{"formula": "gallium arsenide", "sg": "F-43m", "case": "ordered alloy formed by replacing 1 out of every 8 Ga atoms with Be, electrically neutral F-43m cell of Ga7BeAs8, shear loading along [11-2] on (111), fully relaxed apart from the imposed shear", "xc": "r²SCAN", "length of the most stretched Be–As bond at 0% shear strain [angstrom]": 2.295, "length of the most stretched Be–As bond at 1.4% shear strain [angstrom]": 2.295, "length of the most stretched Be–As bond at 3.5% shear strain [angstrom]": 2.297, "length of the most stretched Be–As bond at 7% shear strain [angstrom]": 2.303, "length of the most stretched Be–As bond at 10.5% shear strain [angstrom]": 2.310, "length of the most stretched Be–As bond at 14% shear strain [angstrom]": 2.320}